Simulation summary

We ran r2SCAN on Ge substituting for Si (site 1 of 3) in Co2Ni3Si10 (I4/mmm) (2.5% Ge) and found that its D(E) averaged from about 0.4 eV below to about 0.4 eV above E_F is 0.160 states/eV per atom. When the (001) face of monoclinic Ni₃Pt₄Ta₂ (C2/m) (7.5 Å thick) is calculated with HSE06, the calculated bandgap is 0.00 eV.